Simulation summary

O vacancy with one extra Cl atom near the interface between (001)-oriented bixbyite In2O3 and an amorphous Al2O3 overlayer, distance from interface 1 into the amorphous Al2O3: 5.2 Å by r2SCAN meta-GGA (remark: one site in one model; a nearby site is lower; a lower state of another sort isn't counted; a lower structure may be missing; not checked against measurements) → passivation reaction energy (negative if exothermic) exchanging atoms with Cl2 molecules (Fermi level at mid-gap of bixbyite In2O3) -1.67 eV, passivation reaction energy (negative if exothermic) from HCl, releasing 1/2 H2 (Fermi level at mid-gap of bixbyite In2O3) -0.70 eV
an O vacancy with added Cl near the interface of amorphous SiO2 on amorphous InGaZnO4 (model 2), 1.3 Å into the amorphous InGaZnO4 from interface 2 by HSE06 hybrid DFT (remark: one site in one model; a lower structure may be missing; not checked against measurements) → passivation reaction energy (negative if exothermic) exchanging atoms with Cl2 molecules (Fermi level at mid-gap of amorphous InGaZnO4) -0.38 eV, passivation reaction energy (negative if exothermic) from HCl, releasing 1/2 H2 (Fermi level at mid-gap of amorphous InGaZnO4) 0.60 eV